Compound & Case & Theory & Remark & Longitudinal wave velocity along the c axis at constant electric displacement [km s⁻¹] \\
\hline
AlN (wurtzite), In content 8.33% and Gd content 8.33% of cation sites & fully relaxed Al$_{40}$In$_4$Gd$_4$N$_{48}$ supercell, one special quasi-random structure & r2SCAN+rVV10 & - & 9.01 \\
wz-ZnO with a cation-site Co concentration of 33.3% & fully relaxed Zn$_{32}$Co$_{16}$O$_{48}$ supercell, one special quasi-random structure & HSE06 & not checked against measurements; an electronic state is unsure & 6.43 \\